First-principles data

Q: What does PBEsol give for the band of the P-H stretch of PH2 bonded to Si (2 modes per cell) at the reacting site after the step PH3(g) → PH2* + H* (at the two atoms of one dimer (bare Si and bare Ge)) on bare Si(001)-2×1 (2.4 nm² surface cell) (remark: the product may have lower forms)?
A: The harmonic band position averaged over modes with intensities as weights is 2269 cm-1.

Task: estimate the PBEsol result for the band of the antisymmetric deformation of CH3 bonded to C (2 modes per cell) at the reacting site after the step O-H* + Si(nPr)(OMe)3 → O-Si(nPr)(OMe)2* + MeOH on a-SiO$_2$ terminated by OH at an areal density of 4.1 nm⁻² (1.5 nm² surface cell) (remark: such values missed their lab check in r2SCAN+rVV10; one small patch, and a learned potential made the glass; the product may have lower forms).
Answer: harmonic band position averaged over modes with intensities as weights 1424 cm-1